r2SCAN meta-GGA predicts that ordered Rb0.5Na0.5MgBi in P4mm (remark: doubtful) has a mh* (harmonic average over directions) of 0.452 m₀.
HSE06 hybrid DFT predicts that NiPd2RuGe2 in P-4m2 has a calculated band gap of 0.00 eV.
PET-OMat-S (machine-learned potential) predicts that YSrSi4 in I-4m2 has a K0 of 67 GPa.
DFT (PBEsol) gives CuAuCl6 in R-3 (remark: without LO-TO splitting) a highest optical phonon frequency at Γ of 302 cm-1.
revM06 predicts that CuYNa2I5Br in P1 has a calculated band gap of 5.71 eV.
r2SCAN meta-GGA predicts that Sc2Ba2P2O in I4/mmm has a stiffness matrix element C33 of 32.25 GPa, a stiffness matrix element C44 of 6.29 GPa and a ν (Hill average) of 0.260.
HSE06 hybrid DFT gives BeZnCd2S4 in P-42m (remark: doubtful: it includes the strain energy of another functional's geometry) a mixing energy relative to BeCd3S4 and BeZn3S4 in the P-43m structure of 14.23 meV per atom.
HSE06 hybrid DFT predicts that ordered SrS0.25Se0.75 in P4/mmm has a calculated band gap of 3.14 eV.